Simulation summary

When an In atom (neighbours O at 2.08, 2.09, 2.14, 2.18 and 2.20 Å; nearest metal In at 3.16 Å; 2.32 Å from the defect) at an O vacancy (charge +2; the missing O was bonded to 4 In; nearest metals In at 2.3 Å, In at 2.5 Å, In at 2.5 Å, In at 2.6 Å and In at 3.1 Å) in amorphous form of In<sub>2</sub>O<sub>3</sub> is calculated with HSE06 ΔSCF on r2SCAN geometries (remark: not checked against measurements; a learned potential made the glass; without the cell's charged background, about 0.2 eV higher per unit of positive charge), the core-level In 3d binding-energy shift (relative to its element's mean in the defect-free film) is 0.26 eV.

We ran r2SCAN ΔSCF on an In atom (neighbours O at 2.04, 2.06, 2.06 and 2.09 Å; nearest metal In at 2.97 Å; 2.52 Å from the defect) at an O vacancy (charge +2; the missing O was bonded to 2 In and 1 Ga; nearest metals Ga at 2.1 Å, In at 2.5 Å, In at 2.5 Å, Ga at 2.6 Å and Ga at 3.3 Å) in amorphous form of InGaZnO<sub>4</sub> (remark: not checked against measurements; a learned potential made the glass; without the cell's charged background, about 0.2 eV higher per unit of positive charge) and found that its core-level In 3d binding-energy shift (relative to its element's mean in the defect-free film) is 0.32 eV.

When an In atom (neighbours O at 2.13, 2.20, 2.22, 2.33 and 2.34 Å; H at 1.75 Å; nearest metal Zn at 3.03 Å; 1.75 Å from the defect) at interstitial H (charge -1; as H on metal; nearest metals In at 1.8 Å, Ga at 2.6 Å, Zn at 2.7 Å, Zn at 2.7 Å and In at 2.7 Å) in a-InGaZnO (In:Ga:Zn = 2:1:1) is calculated with LAK ΔSCF on r2SCAN geometries (remark: not checked against measurements; a learned potential made the glass; usually not the lowest form at this charge; includes a lasting rearrangement of the glass; without the cell's charged background, about 0.2 eV higher per unit of positive charge), the core-level In 3d binding-energy shift (relative to its element's mean in the defect-free film) is -0.26 eV.

When an In atom (with a share of the trapped electrons; neighbours O at 2.14, 2.23 and 2.27 Å; nearest metal In at 2.88 Å; 3.55 Å from the defect) at interstitial H (charge -1; as a hydroxyl; nearest metals Zn at 2.2 Å, In at 2.4 Å, In at 2.6 Å, Ga at 2.7 Å and Zn at 3.2 Å) in a-InGaZnO (In:Ga:Zn = 4:1:1) is calculated with HSE06 ΔSCF on r2SCAN geometries (remark: not checked against measurements; a learned potential made the glass; the structure isn't a minimum in HSE06; metals trap two of the electrons, and in HSE06 such forms are almost never as stable as charge +1; includes a lasting rearrangement of the glass; without the cell's charged background, about 0.2 eV higher per unit of positive charge), the core-level In 3d binding-energy shift (relative to its element's mean in the defect-free film) is -0.20 eV.

We ran HSE06 ΔSCF on r2SCAN geometries on an In atom (neighbours O at 2.07, 2.09, 2.18 and 2.27 Å; H at 1.79 Å; nearest metal Ga at 3.04 Å; 1.79 Å from the defect) at interstitial H (charge -1; as H on metal; nearest metals In at 1.8 Å, In at 2.1 Å, Ga at 2.9 Å, In at 3.0 Å and Ga at 3.4 Å) in a-InGaZnO (In:Ga:Zn = 2:3:1) (remark: not checked against measurements; a learned potential made the glass; usually not the lowest form at this charge; without the cell's charged background, about 0.2 eV higher per unit of positive charge) and found that its core-level In 3d binding-energy shift (relative to its element's mean in the defect-free film) is -0.42 eV.

We ran r2SCAN ΔSCF on an In atom (with a share of the trapped electrons; neighbours O at 2.13, 2.14, 2.35 and 2.55 Å; nearest metal In at 2.91 Å; 5.1 Å from the defect) at an O vacancy holding one H (charge -1; as H on metal; the missing O was bonded to 4 In; nearest metals In at 2.2 Å, In at 2.2 Å, In at 2.2 Å, In at 2.3 Å and In at 3.6 Å) in a-InGaZnO (In:Ga:Zn = 10:1:1) (remark: not checked against measurements; a learned potential made the glass; it may ionize in a larger cell; metals trap two of the electrons, and in HSE06 such forms are almost never as stable as charge +1; without the cell's charged background, about 0.2 eV higher per unit of positive charge) and found that its core-level In 3d binding-energy shift (relative to its element's mean in the defect-free film) is -0.44 eV.

We ran HSE06 ΔSCF on r2SCAN geometries on an In atom (neighbours O at 2.03, 2.08, 2.11, 2.12 and 2.31 Å; nearest metal In at 3.19 Å; 2.42 Å from the defect) at an O vacancy (charge +2; the missing O was bonded to 4 In; nearest metals In at 2.4 Å, In at 2.5 Å, In at 2.6 Å, In at 3.1 Å and In at 3.2 Å) in amorphous In-Ga oxide (In:Ga = 3:1) (remark: not checked against measurements; a learned potential made the glass; includes a lasting rearrangement of the glass; without the cell's charged background, about 0.2 eV higher per unit of positive charge) and found that its core-level In 3d binding-energy shift (relative to its element's mean in the defect-free film) is -0.01 eV.

We ran PBEsol ΔSCF on HSE06 geometries on an In atom (bonded to 5 O at 2.06 to 2.28 Å; 4.1 Å from the defect's centre; 2.5 Å into the amorphous InGaZnO4 from the interface) at an O vacancy with added H (charge +3; 0.2 Å into the amorphous InGaZnO4 from the interface) in a stack of amorphous HfO<sub>2</sub>/amorphous InGaZnO<sub>4</sub> heterostructure (remark: atoms' shifts narrowly missed their lab check; one small model of the interface; includes a wider rearrangement of the stack; atoms move off their sites; the passivant doesn't stay bonded at the defect) and found that its core-level In 3d binding-energy shift (relative to the mean line inside the amorphous InGaZnO4 without the defect) is 0.45 eV, its initial-state part of the In 3d shift (relative to the mean line inside the amorphous InGaZnO4 without the defect) is 0.45 eV and its final-state (screening) part of the In 3d shift (relative to the mean line inside the amorphous InGaZnO4 without the defect) is 0.00 eV.

When the metal atom (of those within 4 Å) whose 1s level changes most at an O vacancy (charge +2) in a-InGaZnO (In:Ga:Zn = 3:1:1) is calculated with HSE06 ΔSCF on r2SCAN geometries (remark: not checked against measurements; a learned potential made the glass; without the cell's charged background, about 0.2 eV higher per unit of positive charge; some sites aren't minima in HSE06; some sites include a lasting rearrangement of the glass), the core-level In 3d binding-energy shift (relative to its element's mean in the defect-free film, mean over 10 sites where that is In) is 0.46 eV, the core-level In 3d binding-energy shift (relative to its element's mean in the defect-free film, lowest of 10 sites where that is In) is 0.10 eV, the core-level In 3d binding-energy shift (relative to its element's mean in the defect-free film, highest of 10 sites where that is In) is 0.88 eV, the core-level In 3d binding-energy shift (relative to its element's mean in the defect-free film, mean over the 3 sites where it's bonded to 4 O) is 0.72 eV and the core-level In 3d binding-energy shift (relative to its element's mean in the defect-free film, mean over the 7 sites where it's bonded to 5 O) is 0.35 eV.

When an In atom (neighbours O at 2.09, 2.17, 2.21, 2.31 and 2.32 Å; H at 1.86 Å; nearest metal Ga at 2.91 Å; 1.86 Å from the defect) at interstitial H (charge -1; as H on metal; nearest metals In at 1.9 Å, In at 2.0 Å, Zn at 2.8 Å, In at 2.9 Å and Ga at 3.2 Å) in a-InGaZnO (In:Ga:Zn = 1:4:1) is calculated with r2SCAN ΔSCF (remark: not checked against measurements; a learned potential made the glass; usually not the lowest form at this charge; without the cell's charged background, about 0.2 eV higher per unit of positive charge), the core-level In 3d binding-energy shift (relative to its element's mean in the defect-free film) is -0.08 eV.

When an In atom (with a share of the trapped electrons; neighbours O at 2.15, 2.27, 2.29 and 2.35 Å; nearest metal Zn at 2.70 Å; 1.93 Å from the defect) at an O vacancy (charge 0; the missing O was bonded to 3 In and 1 Zn; nearest metals Zn at 1.6 Å, In at 1.9 Å, In at 2.5 Å, In at 2.9 Å and In at 3.1 Å) in a-InGaZnO (In:Ga:Zn = 3:1:2) is calculated with HSE06 ΔSCF on r2SCAN geometries (remark: not checked against measurements; a learned potential made the glass; it may ionize in a larger cell), the core-level In 3d binding-energy shift (relative to its element's mean in the defect-free film) is -0.67 eV.

We ran HSE06 ΔSCF on r2SCAN geometries on an In atom (with a share of the trapped electrons; neighbours O at 2.16, 2.23 and 2.25 Å; nearest metal Zn at 2.83 Å; 2.78 Å from the defect) at interstitial H (charge -1; as a hydroxyl; nearest metals Zn at 2.4 Å, Ga at 2.5 Å, Zn at 2.6 Å, In at 2.8 Å and In at 3.0 Å) in a-InGaZnO (In:Ga:Zn = 5:1:6) (remark: not checked against measurements; a learned potential made the glass; it may ionize in a larger cell; metals trap two of the electrons, and in HSE06 such forms are almost never as stable as charge +1; without the cell's charged background, about 0.2 eV higher per unit of positive charge) and found that its core-level In 3d binding-energy shift (relative to its element's mean in the defect-free film) is -0.48 eV.

When an In atom (with a share of the trapped electrons; neighbours O at 2.11 and 2.18 Å; nearest metal In at 2.83 Å; 1.76 Å from the defect) at an O vacancy holding one H (charge -1; as H on metal; the missing O was bonded to 2 In and 1 Ga; nearest metals In at 1.8 Å, In at 2.1 Å, Ga at 2.1 Å, In at 3.7 Å and Ga at 3.7 Å) in indium gallium oxide (amorphous, 1 In per 1 Ga) is calculated with r2SCAN ΔSCF (remark: not checked against measurements; a learned potential made the glass; metals trap two of the electrons, and in HSE06 such forms are almost never as stable as charge +1; without the cell's charged background, about 0.2 eV higher per unit of positive charge), the core-level In 3d binding-energy shift (relative to its element's mean in the defect-free film) is -0.31 eV.

When an In atom (with a share of the trapped electrons; neighbours O at 2.19, 2.29, 2.36 and 2.45 Å; nearest metal Zn at 2.55 Å; 2.69 Å from the defect) at interstitial H (charge -1; as a hydroxyl; nearest metals Zn at 2.5 Å, In at 2.7 Å, Ga at 2.7 Å, Ga at 2.9 Å and Ga at 3.0 Å) in a-InGaZnO (In:Ga:Zn = 2:1:2) is calculated with HSE06 ΔSCF on r2SCAN geometries (remark: not checked against measurements; a learned potential made the glass; it may ionize in a larger cell; metals trap two of the electrons, and in HSE06 such forms are almost never as stable as charge +1; includes a lasting rearrangement of the glass; without the cell's charged background, about 0.2 eV higher per unit of positive charge), the core-level In 3d binding-energy shift (relative to its element's mean in the defect-free film) is -0.66 eV.

When an In atom (with a share of the trapped electrons; neighbours O at 2.09, 2.12 and 2.15 Å; nearest metal Zn at 2.65 Å; 2.56 Å from the defect) at interstitial H (charge -1; as a hydroxyl; nearest metals In at 2.5 Å, In at 2.6 Å, Zn at 2.6 Å, Zn at 2.8 Å and In at 2.9 Å) in a-InGaZnO (In:Ga:Zn = 1:1:2) is calculated with r2SCAN ΔSCF (remark: not checked against measurements; a learned potential made the glass; metals trap two of the electrons, and in HSE06 such forms are almost never as stable as charge +1; without the cell's charged background, about 0.2 eV higher per unit of positive charge), the core-level In 3d binding-energy shift (relative to its element's mean in the defect-free film) is -0.47 eV.

We ran LAK ΔSCF on r2SCAN geometries on an In atom (neighbours O at 2.10, 2.11, 2.12, 2.12 and 2.17 Å; nearest metal In at 3.03 Å) in a-InGaZnO (In:Ga:Zn = 5:1:3) (melt-quench model no. 2, without defects) (remark: not checked against measurements; a learned potential made the glass) and found that its core-level In 3d binding-energy shift (relative to its element's mean in the defect-free film) is -0.04 eV.